## In2Ga2Se3Te in P3m1
PBE+D3(BJ) results
formation energy: -0.43 eV per atom

## Ga2AlPAs2 in I-4m2
PBEsol results
formation energy: -0.37 eV per atom

## PdAu2Bi in P3m1, at a pressure of 8 GPa
r2SCAN results
lattice constant a: 3.183 Å
density: 15.49 g/cm³
mean distance from the Bi site to its 12 nearest neighbours: 3.054 Å

## vanadium(IV) oxide in I41/amd, at a pressure of 3 GPa
PBE results
magnetic moment: 0.33 μB per atom